Computed values

UBi₂ (space group #129) / PBEsol+SOC (remark: not the ground state) / net magnetic moment μ: 0.51 μB per atom